Computed values

formula; case; functional; remark; initial mean Bader charge of surface Ag later bonded to 3 added F [e]; mean net atomic charge (Bader) after modification, surface Ag with 3 added F neighbors [e]; pre-modification average Ag–Ag back-bond distance (bonds that remain unbroken) at surface Ag sites that bind 3 added F [Å]; mean Ag–Ag back-bond length after modification, intact back bonds of surface Ag bonded to 3 added F [Å]
initially clean Ag(100) after adsorption of 18.1 F atoms per nm²; in-plane supercell area: 1.33 nm2; r2SCAN+rVV10; a rebuilt layer, which a real surface needn't reach; 0.01; 0.36; 2.877; 2.870